Simulation summary

HSE06-D3(BJ)//r2SCAN+rVV10 gives the reaction O-H* + WF6 → O-WF5* + HF (first ligand exchange) on hydroxylated α-cristobalite SiO2(101) with 4.9 single silanols per nm² (surface supercell of 1.63 nm²) (remark: not checked against measurements) an adsorption energy before reaction (negative if bound) of -0.40 eV, a reaction energy (from the separated reactants to the separated products) of -0.31 eV, a reaction energy (from the separated reactants to the separated products, at the best site found) of -0.37 eV, a reaction energy (from the separated reactants to the adsorbed products, before desorption) of -0.36 eV and a desorption energy of the gaseous product of 0.05 eV.

RPBE//r2SCAN+rVV10 gives the etch step (*Si)SiF3 + HF(g) → *SiH + SiF4(g) (HF breaking the last Si-Si back bond) on mono-H-terminated Si(111), one H per top-layer Si (cell area 1.15 nm²) (remark: not checked against measurements) an adsorption energy before reaction (negative if bound) of -0.03 eV, a reaction energy (from the separated reactants to the separated products) of -1.27 eV, a reaction energy (from the separated reactants to the adsorbed products, before desorption) of -1.22 eV and a desorption energy of the gaseous product of -0.05 eV.

ωB97M-V//r2SCAN+rVV10 with a CCSD(T) cluster correction gives the reaction GeH2(g) + H* → GeH3* (insertion in a surface bond) at a surface Ge atom next to Ge on hydrogen-terminated Si(001)-2×1 surface (surface supercell of 2.36 nm²) (remark: not checked against measurements) an adsorption energy before reaction (negative if bound) of -0.90 eV and a reaction energy (from the separated reactants to the product) of -2.23 eV.

ωB97M-V//r2SCAN+rVV10 predicts that the reaction O-H* + SiMe2(NMe2)2 → O-SiMe2(NMe2)* + HNMe2 (first ligand exchange) on hydroxylated monoclinic HfO2(-111) with 2.3 terminal and 2.3 bridging OH/nm² (surface supercell of 1.31 nm²) (remark: not checked against measurements) has an adsorption energy before reaction (negative if bound) of -1.49 eV and a reaction energy (from the separated reactants to the separated products, at the best site found) of -1.89 eV.

r2SCAN+rVV10 predicts that the etch step (*N)2Si(OH)2 + H2O(g) → (*N)Si(OH)3 + *NH (H2O breaking the Si-N back bond; once the site has reacted with 1 H2O; the site also has a dative bond to *NH2) on β-Si3N4(0001) with 6.0 × 10^14 cm⁻² NH2 and 6.0 × 10^14 cm⁻² NH (cell area 1.50 nm²) (remark: not checked against measurements) has an adsorption energy before reaction (negative if bound) of -0.59 eV.